Calculated properties

## polar orthorhombic HfO2 (Pca2_1, #29), Ta–N defect pair (Ta_{Hf}–N_{O}), charge +1, spin 1/2, on the O site with 3 Hf at a mean 2.10 Å, about C1 symmetry, nucleus: O with 1 Ta at 2.07 Å and 2 Hf at 2.08 to 2.18 Å, 2.63 Å from the atom with the most spin
r2SCAN on HSE06 geometries results
remark: the electron may be partly the host's own; in a test radical the isotropic part was over 25% off the all-electron value
¹⁷O isotropic hyperfine coupling constant: -9.04 MHz
electron–nuclear dipolar coupling constant T for ¹⁷O (A∥ = A_iso + 2T): -7.09 MHz